First-principles data

Within r²SCAN+rVV10, barium silver hafnium selenide (Ba2Ag2HfSe5) (No. 12) is found to have a bulk modulus B0 of 58 GPa.
The (301) face of iron boride (Fe3B2) (No. 127) was studied in r²SCAN, where its work function Φ equals 4.78 eV.